Calculated properties

Calculations on Ti/C co-substituted wurtzite AlN (2.08% of cation sites Ti, 2.08% of anion sites C) (zero stress, one Al47TiCN47 SQS supercell, best unconstrained minimum-energy path found for switching 48 f.u.) with HSE06 on r²SCAN+rVV10 geometries (remark: not checked against measurements) yield a polarization reversal barrier of 89.2 meV per formula unit.
Calculations on the reaction SiH3CH3* → CH3* + SiH3* on Si-terminated tetragonal MoSi2(112) precovered with 5.6 I per nm² (1.24 nm² cell) with harmonic transition-state theory on rev-vdW-DF2 (remark: this method missed its lab check on clean surfaces' barriers; the surface itself rearranges; the barrier may be far too high, as the path may not begin at the reactant's lowest pose; the layer rearranges into a higher form than its reference, and a lower one may exist; the search may have missed a lower arrangement of the layer) yield a log10 of the forward rate coefficient in s⁻¹ at 200 °C of -11.8, a log10 of the forward rate coefficient in s⁻¹ at 300 °C of -7.8, a log10 of the forward rate coefficient in s⁻¹ at 400 °C of -5.0 and a log10 of the reverse rate constant in s⁻¹ at 300 °C, per site at unit coverages of -2.9.
Calculations on SiH2Cl2 adsorbed on Si-terminated TaSi2(10-12) precovered with 7.9 CH3O per nm² (1.53 nm² cell) with r²SCAN+rVV10//rev-vdW-DF2 (remark: the same calculation in rev-vdW-DF2 missed its lab check on clean surfaces; the surface itself rearranges; the layer rearranges into a lower form than its reference; an adsorbed state may be short-lived; it may split as it lands; the layer has a lower arrangement that the search missed; the search may have missed a lower arrangement of the layer; may include a further rebuilding of the surface) yield an Ead (negative = bound) of -0.35 eV.
Calculations on one V atom on free-standing monolayer 1H-WS2 with two neighbouring empty S columns with rev-vdW-DF2 on r²SCAN+rVV10 geometries (remark: not checked against measurements; leaving the opening costs more) yield a barrier to cross the sheet from its landing position of 1.87 eV.
Calculations on vanadium on the silicon site at the undissociated screw dislocation in SiC (carborundum) [#216] (Burgers vector 1/2⟨110⟩, line along ⟨110⟩, core structure: glide set, reconstructed with a double period, one defect per 12.3 Å of line) with r2SCAN meta-GGA (remark: not checked against measurements) yield a Fermi level above the bulk VBM at which the defect at the core changes between charge states +1 and 0 of 0.74 eV, a Fermi level above the bulk VBM at which the defect at the core changes between charge states 0 and -1 of 1.64 eV and an ε(+1/0) − E_VBM in the bulk of 1.07 eV.
Calculations on the reaction SiH3Cl* → SiH3* + Cl* on Si-terminated CoSi2(111) precovered with 2.7 Me-amd per nm² (1.49 nm² cell, Me-amd: N,N'-dimethylacetamidinate) with rev-vdW-DF2 (remark: the layer has a lower arrangement that the search missed; the saddle is mainly another motion than the bond's breaking) yield a breaking Si-Cl bond distance at the TS of 3.16 Å, a magnitude of the imaginary frequency at the transition state in the rigid-slab approximation of 73 1/cm, a transition-state net Bader charge of the adsorbate of -0.66 e and a zero-point energy correction to the forward activation energy of -0.02 eV.
Calculations on a Ca–Nb defect pair (Ca_{Hf}–Nb_{Hf}) in m-hafnium(IV) oxide (charge 0, spin 1/2, about C1 symmetry, nucleus: O with 2 Hf at 2.09 to 2.21 Å and 1 Ca at 2.27 Å, with the most spin) with HSE06 hybrid DFT (remark: this charge is never the stable one) yield a smallest-magnitude principal value of the ¹⁷O hyperfine tensor of 80.5 MHz, an intermediate-magnitude principal value of the ¹⁷O hyperfine tensor of 81.6 MHz, a ¹⁷O principal hyperfine coupling constant (largest in magnitude) of -291 MHz and an A_iso^core(¹⁷O) of 105 MHz.
Calculations on interfacial Cu in the Rh(111)/two-layer graphene coincidence supercell (1 solute atom/0.81 nm², supercell matching 13:16 surface cells, rotation θ = 13.9°, ε(graphene) = -1.6%, -1.6%) with RPBE+D4 (remark: the same calculation in r2SCAN missed its lab check; an idealized interface, with no sites tried inside the graphene; its dispersion energy is unsure; its electronic state is unsure) yield a Rice-Wang change in cleavage work per impurity atom (negative when embrittling), impurity left on the Rh side of the cleaved interface of -0.03 eV.
Calculations on BCl3 adsorbed on GaN(10-10), with one F on each top Ga and one H on each top N (coverage 1.01 per nm², intact) with ωB97M-V//r²SCAN+rVV10 (remark: not checked against measurements; at best metastable, as a reacted form is lower in r2SCAN+rVV10) yield an energy of adsorption, negative when adsorption is favorable of -0.57 eV.
With ωB97M-V/SMD//B3LYP-D4, we obtain for H2O2 oxidation of the Si–H bond of the Si model cluster SiH(SiH3)2–H in water (1 M etchant, +4 explicit H2O, multi-step oxidation) (remark: this method missed its lab check) a G_rel of the reactant complex (RC) at 25 °C, with the infinitely separated reactants set to zero of 26.1 kJ/mol, a ΔG(INT) vs. separated reactants (adduct, 25 °C) of 109.4 kJ/mol, a ΔG(isolated reactants → TS2) at 25 °C (H-O forms while Si-H and O-O break in TS2) of 145.0 kJ/mol and a G(product complex) − G(separated reactants) at 25 °C of -384.2 kJ/mol.
Calculations on Ru thermal ALD on Ru(0001) with RuH2(PF3)4 as the precursor and CH3CH2OH as the co-reactant (doses: 10 Pa for 2 s then 100 Pa for 10 s, with 5 s purges) with a mean-field microkinetic model on r²SCAN+rVV10//rev-vdW-DF2 (worse than guessing on published processes) (remark: this model missed its lab check; unlimited, CVD-like growth from an endless supply of gas, with solid C favoured) yield a net Ru atom uptake per ALD cycle at 100 °C of 0.30 atoms/nm² and a net Ru atom uptake per ALD cycle at 200 °C of 0.30 atoms/nm².
With harmonic transition-state theory on RPBE//rev-vdW-DF2, we obtain for the reaction SiH3N(CH3)2* → N(CH3)2* + SiH3* on Si-terminated tetragonal WSi2(112) precovered with 18.5 W per nm² (1.24 nm² of surface per periodic cell) (remark: a pose with a barely broken bond is lower; an adsorbed state may be short-lived; it may split as it lands; the barrier may be too high, as the path starts above the reactants' lowest state; the layer is metastable; may be too fast, as any rise to the separated fragments isn't counted; further bonds break past the saddle) a log10 of the forward rate coefficient in s⁻¹ at 200 °C of 2.4, a log10 of the forward rate coefficient in s⁻¹ at 300 °C of 4.2 and a log10 of the forward rate coefficient in s⁻¹ at 400 °C of 5.5.
Calculations on the reaction 1/2 N2(g) → N(surface) on silver (111) surface, bare before adsorption, with 1.2 × 10¹⁴ N atoms/cm² adsorbed (simulation cell with a 0.86 nm² cross-section parallel to the surface) with RPBE//r²SCAN+rVV10 (remark: r2SCAN+rVV10 missed its lab check) yield a mean energy of reaction for building up this coverage from zero of 3.32 eV.
Calculations on a Zn atom (bonded to 4 O; 3.51 Å from the defect) at an O vacancy (charge +2; the missing O was bonded to 4 Zn; nearest metals Zn at 2.1 Å, Zn at 2.6 Å, Zn at 2.7 Å, Zn at 2.8 Å and Zn at 3.4 Å) in Ga-Zn-O in the amorphous phase (Ga:Zn at. ratio 1:5) with HSE06 on r²SCAN geometries (remark: such values missed their lab check; a learned potential made the glass) yield an electric quadrupole interaction constant C_Q(⁶⁷Zn) of 12.4 MHz.
Calculations on an O atom (bonded to 3 In; 3.99 Å from the defect) at an O vacancy (charge +2; the missing O was bonded to 3 In; nearest metals In at 2.0 Å, In at 2.3 Å, Zn at 3.3 Å, In at 3.3 Å and In at 3.6 Å) in amorphous In-Zn oxide (In:Zn = 2:1) with HSE06 on r²SCAN geometries (remark: such values missed their lab check; a learned potential made the glass; the structure isn't a minimum in HSE06; includes a lasting rearrangement of the glass) yield a ¹⁷O quadrupole coupling C_Q (eQV_zz/h) of 5.26 MHz.
Calculations on a substitutional Cl atom (Cl_{Si}) in diamond cubic elemental silicon [#227] (charge 0, spin 1/2, about C1 symmetry, nucleus: Si with 3 Si at 2.30 to 2.31 Å, 4.35 Å from the atom with the most spin) with DD-PBE0 on HSE06 geometries (remark: may be spin-contaminated; rough, as it's sensitive to the k-mesh; the isotropic part lacks core polarization) yield an isotropic part of the ²⁹Si hyperfine tensor of -127 MHz and an A_dip(²⁹Si) (A∥ = A_iso + 2A_dip) of -39.2 MHz.